Relaxed structures from a DFT study of Ni on Ga's site at the Ga core of the 90° Shockley partial in GaAs (F-43m)

They can include metastable forms and reference structures, such as a clean host or a free molecule. Learned potentials proposed many of the starting structures, and made any amorphous part.

The defect in the dipole's cell (As288Ga287Ni, net moment 1 μB), relaxed in r2SCAN:
576
Lattice="19.6274 -19.6999 0.0151 21.968 19.6999 -0.0305 0 0 16.0337" pbc="T T T"
As 20.441 -16.825 0.014
Ga 22.734 -15.996 0.017
As 15.681 -13.532 0.011
As 22.628 -13.539 0.009
Ga 18.004 -12.708 0.012
As 10.981 -10.252 0.021
As 17.97 -10.248 0.006
Ga 20.29 -9.433 0.004
As 20.323 -6.975 0
Ga 22.64 -6.152 -0.002
Ga 29.505 -6.2 0.016
Ga 8.617 -6.099 0.016
As 29.562 -3.742 0.008
As 8.546 -3.633 0.017
Ga 3.823 -2.867 0.018
Ga 1.124 0.417 0.025
As 14.225 2.832 0.011
As 35.447 2.827 0.003
As 7.65 2.894 -0.003
As 21.121 2.867 -0.012
Ga 23.455 3.706 -0.012
Ga 37.76 3.711 -0.011
As 16.666 6.125 -0.004
As 30.598 6.105 0.029
As 23.574 6.162 -0.006
Ga 18.965 6.954 -0.009
Ga 25.905 6.979 -0.001
Ga 32.937 6.959 -0.001
As 12.136 9.414 -0.015
As 19.008 9.412 -0.001
As 25.949 9.442 -0.003
Ga 14.432 10.205 0.022
Ga 21.307 10.25 -0.009
Ga 28.277 10.27 0.01
As 21.279 12.71 -0.011
As 28.263 12.739 -0.005
Ga 16.69 13.463 -0.012
Ga 23.584 13.54 -0.013
As 23.483 15.997 -0.02
Ga 18.853 16.798 -0.021
As 3.472 -0.415 0.087
Ga 8.08 0.441 0.098
Ni 13.83 0.526 0.13
Ga 30.581 3.62 0.083
As 14.406 12.645 0.065
Ga 31.872 -3.016 0.213
As 32.43 -0.626 0.722
Ga 11.799 0.695 1.5
As 34.724 -0.616 1.741
Ga 12.174 -6.069 1.949
As 12.23 -3.593 1.865
As 28.786 -0.474 1.944
Ga 24.309 0.426 1.925
As 10.964 2.976 1.935
Ga 8.706 7.014 1.948
As 16.987 -16.816 2.012
Ga 19.293 -15.985 2.017
As 19.173 -13.533 2.012
As 26.049 -13.502 1.992
Ga 14.473 -12.744 2.016
Ga 21.479 -12.715 2.011
As 14.467 -10.262 2.008
As 21.441 -10.26 2.005
As 28.307 -10.255 1.988
Ga 30.617 -9.508 1.999
Ga 9.814 -9.394 2.029
Ga 16.801 -9.429 2.012
Ga 23.742 -9.433 2.005
As 30.607 -7.08 2.005
As 16.839 -6.96 2.011
As 23.769 -6.981 2
As 9.826 -6.904 2.019
Ga 19.176 -6.15 2.005
Ga 26.073 -6.173 1.997
As 5.043 -3.663 2.028
As 19.298 -3.691 2.006
As 26.164 -3.717 1.992
Ga 35.107 -3.036 2.006
Ga 21.634 -2.86 1.993
Ga 28.468 -2.932 2.008
Ga 14.637 -2.787 1.956
As 21.951 -0.411 1.972
As 14.949 -0.333 1.959
Ga 17.326 0.414 1.955
Ga 39.281 0.431 1.972
As 4.25 2.871 2.005
As 17.663 2.859 1.981
As 24.623 2.872 1.98
Ga 34.155 3.574 2.007
Ga 19.978 3.687 1.985
Ga 26.998 3.669 1.993
Ga 6.501 3.759 1.975
Ga 13.22 3.831 1.975
As 20.108 6.144 1.995
As 27.081 6.138 1.997
As 34.101 6.074 1.994
As 13.271 6.247 2.003
Ga 29.43 6.942 2.039
Ga 15.574 6.981 2.002
Ga 22.419 6.982 1.995
As 15.582 9.417 2.021
As 22.467 9.441 1.997
As 29.459 9.429 2.014
Ga 17.87 10.237 2.003
Ga 24.783 10.271 1.998
As 17.834 12.686 2.003
As 24.766 12.734 1.994
Ga 20.119 13.522 1.994
Ga 27.087 13.574 2.001
As 20.01 15.976 1.982
Ga 22.292 16.816 1.981
As 21.97 19.273 1.986
Ga 32.892 -6.303 2.112
Ga 7.37 -2.786 2.061
Ga 4.691 0.426 2.062
As 31.705 2.773 2.135
As 32.855 -3.872 2.237
As 7.095 -0.327 2.2
Ga 31.031 0.398 2.449
As 11.764 -0.382 3.745
Ga 11.181 -2.777 3.925
As 38.082 -0.43 3.915
Ga 27.638 0.405 3.897
Ga 35.698 0.415 3.879
As 20.446 -16.825 4.019
Ga 22.738 -15.996 4.025
As 15.678 -13.544 4.015
As 22.622 -13.546 4.015
Ga 18.001 -12.718 4.014
Ga 24.912 -12.72 4.011
As 10.981 -10.264 4.026
As 17.972 -10.259 4.009
As 24.866 -10.274 4.007
Ga 27.161 -9.476 3.997
Ga 13.306 -9.392 4.006
Ga 20.292 -9.441 4.008
As 20.327 -6.984 4.002
As 27.158 -7.043 4.002
As 13.324 -6.905 3.986
Ga 29.468 -6.334 4.008
Ga 22.64 -6.154 4.001
Ga 15.676 -6.097 4.006
Ga 8.672 -6.01 4.031
As 29.46 -3.918 3.997
As 36.24 -3.768 4.029
As 22.757 -3.699 3.993
As 15.759 -3.624 4.004
As 8.697 -3.502 4.039
Ga 3.796 -2.876 4.019
Ga 25.07 -2.876 3.991
Ga 18.14 -2.846 3.999
As 3.47 -0.419 4.014
As 18.423 -0.397 4.003
As 25.338 -0.422 3.962
Ga 1.145 0.421 3.993
Ga 20.801 0.42 3.981
As 28.141 2.829 4.019
As 14.271 2.875 3.973
As 21.123 2.868 3.985
As 35.417 2.857 3.995
As 7.571 3.001 4.007
Ga 16.566 3.68 3.997
Ga 23.462 3.698 3.983
Ga 37.757 3.699 3.978
Ga 9.848 3.819 3.965
As 16.675 6.136 4.008
As 9.842 6.246 3.952
As 23.582 6.16 3.993
Ga 32.939 6.943 4.008
Ga 12.136 7.02 4.006
Ga 18.973 6.958 4.001
Ga 25.914 6.984 3.997
As 12.128 9.447 4.009
As 19.009 9.412 4.003
As 25.964 9.455 3.998
Ga 14.439 10.192 4.034
Ga 21.306 10.249 4.002
Ga 28.296 10.297 4.009
As 21.275 12.706 3.998
As 28.305 12.782 4.001
Ga 16.69 13.48 4.016
Ga 23.577 13.533 3.995
As 23.465 15.988 3.987
Ga 18.855 16.817 3.979
Ga 14.058 0.399 4.093
Ga 30.565 3.611 4.13
As 30.593 6.097 4.071
As 14.424 12.622 4.075
Ga 31.669 -3.043 4.24
Ga 8.073 0.614 4.315
As 31.152 -0.638 4.767
Ga 10.292 0.615 5.379
As 28.846 -0.621 5.757
As 34.782 -0.48 5.928
Ga 39.26 0.419 5.929
As 10.941 2.934 5.93
As 16.963 -16.826 6.017
Ga 19.276 -15.998 6.022
As 19.163 -13.542 6.021
As 26.043 -13.502 6.032
Ga 14.51 -12.704 6.02
Ga 21.472 -12.724 6.021
As 21.432 -10.269 6.015
As 28.307 -10.253 6.004
As 14.486 -10.237 6.006
Ga 30.609 -9.481 6.03
Ga 9.816 -9.398 6.03
Ga 16.817 -9.42 6.009
Ga 23.733 -9.444 6.009
As 30.604 -7.051 6.037
As 16.851 -6.959 5.997
As 23.755 -6.994 6.008
As 9.828 -6.908 6.031
Ga 26.059 -6.201 6.006
Ga 12.176 -6.061 6.011
Ga 19.185 -6.149 6.002
As 26.125 -3.755 6.004
As 5.001 -3.702 6.019
As 19.307 -3.692 5.988
As 12.229 -3.575 6.013
Ga 28.424 -3.026 5.981
Ga 21.642 -2.861 5.994
Ga 35.082 -2.944 6.016
Ga 7.306 -2.815 6.023
Ga 14.641 -2.787 6.05
As 21.947 -0.412 5.979
Ga 24.276 0.438 5.975
As 4.232 2.875 6.022
As 17.687 2.863 6.004
As 24.603 2.882 5.996
Ga 13.231 3.725 5.984
Ga 20.002 3.685 5.996
Ga 26.963 3.697 5.994
Ga 34.235 3.69 6.038
Ga 6.494 3.758 6.033
As 20.117 6.145 6.004
As 13.254 6.171 5.996
As 27.069 6.158 6.009
As 34.154 6.152 6.011
Ga 8.705 7.01 5.973
Ga 15.553 6.96 6.015
Ga 22.427 6.974 6
Ga 29.414 6.97 6.046
As 15.574 9.402 6.036
As 22.466 9.433 6.004
As 29.453 9.447 6.022
Ga 17.868 10.221 6.008
Ga 24.781 10.255 6.003
As 17.841 12.667 6.008
As 24.751 12.714 5.999
Ga 20.119 13.529 6
Ga 27.067 13.544 5.999
As 20.011 15.988 5.988
Ga 22.295 16.826 5.99
As 21.989 19.286 5.966
Ga 32.9 -6.291 6.089
As 6.751 -0.406 6.112
Ga 4.473 0.412 6.066
Ga 17.323 0.416 6.058
As 31.906 2.824 6.15
As 32.869 -3.856 6.169
As 14.943 -0.34 6.217
Ga 32.552 0.442 6.457
As 10.194 -0.393 7.664
Ga 10.818 -2.782 7.92
As 25.488 -0.417 7.92
Ga 27.884 0.419 7.888
Ga 35.937 0.39 7.884
Ga 9.868 3.777 7.943
As 20.431 -16.827 8.031
Ga 22.721 -15.997 8.033
As 15.682 -13.533 8.028
As 22.623 -13.539 8.027
Ga 18.005 -12.71 8.028
Ga 24.905 -12.679 8.022
As 10.98 -10.255 8.038
As 17.97 -10.249 8.02
As 24.878 -10.235 8.017
Ga 13.315 -9.42 8.015
Ga 20.291 -9.434 8.018
Ga 27.18 -9.431 8.006
As 20.324 -6.975 8.012
As 27.2 -6.984 8.014
As 13.358 -6.949 7.991
Ga 29.505 -6.2 8.034
Ga 8.597 -6.12 8.036
Ga 15.707 -6.144 8.011
Ga 22.64 -6.15 8.011
As 36.232 -3.793 8.004
As 8.506 -3.664 8.038
As 15.835 -3.691 8.001
As 22.759 -3.689 8.003
As 29.562 -3.741 8.026
Ga 3.813 -2.868 8.036
Ga 18.193 -2.871 8.005
Ga 25.078 -2.861 8.001
As 18.541 -0.428 7.995
As 38.238 -0.435 7.97
Ga 1.112 0.415 8.046
Ga 20.854 0.421 7.986
As 35.448 2.826 8.021
As 7.628 2.877 8.009
As 21.135 2.87 8.004
As 28.175 2.858 7.977
As 14.359 3.006 8.014
Ga 23.464 3.707 8.003
Ga 37.762 3.709 8.007
Ga 16.641 3.751 8.012
As 30.597 6.105 8.045
As 9.838 6.21 7.968
As 16.708 6.186 8.018
As 23.577 6.162 8.01
Ga 12.136 6.984 7.998
Ga 19.001 6.991 8.011
Ga 25.906 6.976 8.016
Ga 32.936 6.957 8.016
As 12.132 9.414 8.004
As 19.022 9.438 8.016
As 25.945 9.436 8.014
Ga 14.43 10.205 8.041
Ga 21.319 10.264 8.008
Ga 28.271 10.259 8.027
As 21.282 12.719 8.006
As 28.247 12.723 8.012
Ga 16.69 13.464 8.006
Ga 23.585 13.543 8.005
As 23.476 15.998 7.997
Ga 18.855 16.799 7.997
As 3.453 -0.417 8.108
Ga 7.907 0.395 8.094
Ga 30.579 3.619 8.098
As 14.405 12.645 8.083
Ga 31.873 -3.016 8.23
Ga 13.888 0.624 8.284
As 32.43 -0.626 8.739
Ga 11.651 0.612 9.327
As 34.725 -0.616 9.759
As 12.249 -3.571 9.869
Ga 24.323 0.428 9.94
As 10.97 2.932 9.92
As 16.987 -16.817 10.032
Ga 19.293 -15.985 10.038
As 19.172 -13.532 10.031
As 26.045 -13.509 10.01
Ga 14.473 -12.746 10.033
Ga 21.479 -12.715 10.03
As 14.468 -10.265 10.026
As 21.44 -10.259 10.022
As 28.303 -10.251 10.005
Ga 30.615 -9.509 10.02
Ga 9.817 -9.39 10.046
Ga 16.804 -9.435 10.028
Ga 23.741 -9.43 10.023
As 30.606 -7.08 10.023
As 16.844 -6.969 10.029
As 23.766 -6.978 10.017
As 9.832 -6.899 10.033
Ga 19.18 -6.155 10.02
Ga 26.071 -6.17 10.014
Ga 12.183 -6.052 9.96
As 5.03 -3.671 10.047
As 19.31 -3.697 10.019
As 26.161 -3.713 10.008
Ga 35.108 -3.036 10.024
Ga 21.644 -2.858 10.008
Ga 28.465 -2.93 10.025
Ga 14.694 -2.81 9.984
As 28.78 -0.472 9.958
As 15.223 -0.402 10.05
As 21.975 -0.41 9.985
Ga 17.508 0.409 10.023
Ga 39.286 0.431 9.997
As 4.237 2.868 10.021
As 17.714 2.867 10.014
As 24.627 2.875 9.999
Ga 34.154 3.573 10.025
Ga 6.49 3.749 9.985
Ga 20.014 3.697 10.013
Ga 27 3.671 10.011
Ga 13.212 3.821 9.994
As 27.083 6.14 10.015
As 34.1 6.074 10.012
As 13.269 6.239 10.019
As 20.124 6.153 10.015
Ga 8.699 7.019 9.963
Ga 15.574 6.984 10.024
Ga 22.431 6.987 10.015
As 15.581 9.42 10.039
As 22.471 9.445 10.015
As 29.462 9.431 10.031
Ga 17.871 10.24 10.022
Ga 24.785 10.271 10.017
As 17.834 12.689 10.022
As 24.763 12.732 10.013
Ga 20.119 13.524 10.013
Ga 27.082 13.568 10.02
As 20.011 15.978 10.002
Ga 22.292 16.817 10.002
As 21.978 19.275 10.019
Ga 32.891 -6.303 10.13
Ga 7.351 -2.797 10.086
Ga 4.657 0.421 10.096
Ga 29.432 6.944 10.056
As 7.039 -0.344 10.24
As 31.703 2.773 10.152
As 32.855 -3.872 10.254
Ga 31.027 0.398 10.464
As 11.796 -0.369 11.639
Ga 11.204 -2.75 11.932
As 38.081 -0.43 11.935
Ga 27.638 0.407 11.917
Ga 35.697 0.416 11.897
Ga 9.845 3.816 11.933
As 20.449 -16.825 12.042
Ga 22.741 -15.997 12.047
As 15.678 -13.543 12.033
As 22.623 -13.546 12.036
Ga 18.001 -12.717 12.033
Ga 24.913 -12.721 12.028
As 10.982 -10.262 12.043
As 17.972 -10.259 12.03
As 24.866 -10.274 12.024
Ga 27.159 -9.475 12.015
Ga 13.307 -9.388 12.021
Ga 20.291 -9.44 12.027
As 20.327 -6.983 12.023
As 27.156 -7.041 12.019
As 13.329 -6.901 11.997
Ga 29.466 -6.332 12.025
Ga 22.639 -6.152 12.02
Ga 15.685 -6.108 12.029
Ga 8.679 -6.002 12.044
As 29.458 -3.917 12.013
As 36.239 -3.769 12.047
As 22.756 -3.696 12.014
As 15.787 -3.645 12.031
As 8.711 -3.496 12.048
Ga 3.8 -2.875 12.043
Ga 18.166 -2.852 12.017
Ga 25.069 -2.873 12.01
As 25.337 -0.419 11.986
Ga 1.157 0.421 12.032
Ga 20.873 0.419 12.022
As 28.142 2.83 12.038
As 14.283 2.861 11.973
As 21.141 2.871 12.017
As 35.417 2.858 12.013
As 7.575 2.986 12.011
Ga 16.573 3.678 12.012
Ga 23.473 3.703 12.009
Ga 37.757 3.699 11.997
As 16.678 6.135 12.024
As 9.842 6.243 11.957
As 23.589 6.164 12.015
Ga 32.939 6.945 12.025
Ga 12.137 7.01 12.023
Ga 18.975 6.959 12.017
Ga 25.919 6.988 12.017
As 12.129 9.44 12.027
As 19.01 9.413 12.021
As 25.968 9.458 12.017
Ga 21.307 10.251 12.019
Ga 28.3 10.302 12.027
As 21.276 12.707 12.016
As 28.311 12.786 12.017
Ga 16.689 13.48 12.034
Ga 23.578 13.535 12.014
As 23.468 15.99 12.007
Ga 18.855 16.817 11.998
As 3.488 -0.417 12.071
As 18.536 -0.413 12.06
Ga 14.102 0.379 12.055
Ga 30.564 3.612 12.147
As 30.593 6.099 12.089
Ga 14.438 10.191 12.052
As 14.423 12.621 12.093
Ga 31.667 -3.042 12.256
Ga 8.105 0.6 12.317
As 31.15 -0.638 12.783
Ga 10.367 0.623 13.317
As 28.846 -0.621 13.775
As 34.778 -0.48 13.943
Ga 39.258 0.42 13.949
As 10.931 2.95 13.908
As 16.965 -16.825 14.035
Ga 19.279 -15.996 14.042
As 19.163 -13.541 14.041
As 26.051 -13.503 14.046
Ga 14.509 -12.701 14.036
Ga 21.472 -12.723 14.039
As 21.432 -10.268 14.034
As 28.31 -10.256 14.019
As 14.486 -10.234 14.023
Ga 30.611 -9.482 14.045
Ga 9.819 -9.39 14.047
Ga 16.816 -9.419 14.031
Ga 23.733 -9.443 14.026
As 16.852 -6.959 14.024
As 23.754 -6.993 14.026
As 9.837 -6.898 14.044
Ga 26.058 -6.201 14.025
Ga 19.186 -6.149 14.025
Ga 12.185 -6.048 14.02
As 26.124 -3.755 14.023
As 5.02 -3.692 14.037
As 19.309 -3.694 14.019
As 12.257 -3.564 14.015
Ga 28.423 -3.026 13.999
Ga 21.644 -2.862 14.02
Ga 35.08 -2.944 14.033
Ga 7.334 -2.812 14.038
As 21.968 -0.415 14.031
Ga 17.316 0.4 14.039
Ga 24.289 0.438 14.012
As 17.669 2.849 14.024
As 4.252 2.876 14.041
As 24.609 2.883 14.021
Ga 13.231 3.691 13.996
Ga 19.984 3.683 14.018
Ga 26.966 3.699 14.016
Ga 6.514 3.757 14.04
As 13.256 6.149 14.01
As 20.111 6.141 14.021
As 27.072 6.161 14.028
As 34.154 6.153 14.028
Ga 8.713 7.005 13.984
Ga 15.547 6.952 14.03
Ga 22.423 6.974 14.019
As 22.467 9.433 14.021
As 29.457 9.452 14.039
Ga 17.866 10.216 14.026
Ga 24.783 10.259 14.021
As 17.841 12.663 14.025
As 24.759 12.72 14.017
Ga 20.118 13.527 14.018
Ga 27.077 13.552 14.016
As 20.011 15.986 14.007
Ga 22.295 16.825 14.01
As 21.986 19.285 13.99
As 30.604 -7.052 14.052
Ga 32.899 -6.291 14.106
Ga 14.666 -2.741 14.05
Ga 4.543 0.419 14.11
Ga 34.234 3.691 14.055
Ga 29.417 6.974 14.065
As 15.573 9.396 14.052
As 32.867 -3.856 14.186
As 6.852 -0.392 14.176
As 14.938 -0.296 14.22
As 31.906 2.825 14.167
Ga 32.55 0.443 14.473
As 10.477 -0.325 15.679
Ga 10.876 -2.762 15.935
Ga 27.889 0.419 15.911
Ga 35.933 0.391 15.899
Ga 9.889 3.782 15.947
Ga 24.909 -12.679 16.036
As 24.88 -10.235 16.032
Ga 13.315 -9.415 16.031
Ga 27.183 -9.435 16.022
As 27.201 -6.988 16.03
As 13.355 -6.943 16.007
Ga 15.7 -6.126 16.03
As 36.231 -3.794 16.02
As 15.816 -3.669 16.022
As 22.759 -3.692 16.027
Ga 18.176 -2.864 16.027
Ga 25.078 -2.863 16.022
As 18.489 -0.42 16.018
As 25.495 -0.42 15.95
As 38.23 -0.437 15.984
Ga 20.817 0.419 16.014
As 28.178 2.857 15.996
Ga 16.518 3.666 16.014
As 9.85 6.214 15.984
Ga 12.147 6.984 16.008
